Simulation summary

[PET-OMat-S (machine-learned potential)] GeSi₃C₃Sn [Pm, no. 6], uniaxial strain ε = -0.75% along [001]: atomic volume = 14.2 Å³/atom